{"compound": "β-B3Si", "system": "neutral missing Si atom (v_Si) (site 2 of 2), boron-rich, 32 atoms/cell", "method": "AM05", "remark": "doubtful: it includes the strain energy of another functional's geometry", "E_f [eV]": 3.5}
{"compound": "LaPtAs", "space_group": "P6_3/mmc", "system": "neutral Pt-on-As antisite (Pt_As), 36-atom supercell, elemental reference states", "method": "HSE06", "remark": "doubtful: it includes the strain energy of another functional's geometry", "E_f [eV]": 1.6}
{"compound": "Cd2Zn4S3Te3", "space_group": "P3m1", "system": "neutral missing Te atom (v_Te) (site 3 of 3), 48-atom supercell, elemental reference states", "method": "HSE06", "remark": "doubtful: it includes the strain energy of another functional's geometry", "E_f [eV]": 3.4}
{"compound": "Cd4Zn4Se7Te", "space_group": "Pm", "system": "neutral missing Se atom (v_Se) (site 5 of 7), 32-atom supercell, elemental reference states", "method": "r2SCAN+D3(BJ)-ATM", "E_f [eV]": 3.0}